Relaxed structures from a DFT study of gaseous dmae; name: 2-dimethylaminoethoxyl radical

They can include metastable forms and fragments. An ion may have rearranged or come apart. Learned potentials proposed many of the starting structures.

The cation of the molecule with SMILES CN(C)CC[O] (4 C, 10 H, 1 N and 1 O atoms, charge +1, singlet), relaxed in ωB97X-D3(BJ):
16
pbc="F F F"
C -0.876 -0.893 0.918
N -0.324 0.201 0.056
C -1.293 0.625 -1
C 1.024 -0.148 -0.486
C 2.068 0.317 0.523
O 1.736 0.986 1.467
H -1.799 -0.535 1.391
H -0.137 -1.142 1.69
H -1.087 -1.765 0.287
H -0.885 1.493 -1.533
H -2.242 0.894 -0.519
H -1.447 -0.211 -1.694
H 1.087 -1.228 -0.679
H 1.189 0.379 -1.439
H -0.137 0.993 0.691
H 3.123 0.031 0.328
